r2SCAN+rVV10 predicts that cubic LuSc2Tc in Fm-3m, cubic has a theoretical bandgap of 0.00 eV.

r2SCAN+rVV10 gives rhombohedral Mn5Se4S in R-3m, rhombohedral a theoretical bandgap of 1.43 eV.

In experiments on La2Sn2O7 (Fd-3m), the band gap is 4.3 eV (pyrochlore). HSE06 hybrid DFT predicts that pyrochlore lanthanum stannate has a theoretical bandgap of 4.40 eV.

HSE06 hybrid DFT gives KNaTe in P63mc a theoretical bandgap of 2.60 eV.

HSE06 hybrid DFT predicts that InBr3 in C2/m has a theoretical bandgap of 3.68 eV.

r2SCAN meta-GGA gives ScZrPS in R3m a theoretical bandgap of 0.00 eV.

HSE06+D3 gives Sr2H2S3 in P-3m1 a theoretical bandgap of 3.81 eV.

HSE06 hybrid DFT gives monoclinic NaLiTeO4 in P2/m, monoclinic a theoretical bandgap of 3.82 eV.

In experiments on TiGe2 (Fddd), the band gap is 0 eV (metallic, no gap). r2SCAN meta-GGA gives ZrSi2-type titanium digermanide a theoretical bandgap of 0.00 eV.

HSE06 hybrid DFT gives rhombohedral TaNS2F6 in R-3, rhombohedral a theoretical bandgap of 3.72 eV.

GW (G0W0@r2SCAN) predicts that orthorhombic RbHClF in Pmn2_1, orthorhombic has a theoretical bandgap of 9.04 eV.

r2SCAN meta-GGA gives orthorhombic Sn3SeS2 in Cmc2_1, orthorhombic a theoretical bandgap of 1.25 eV.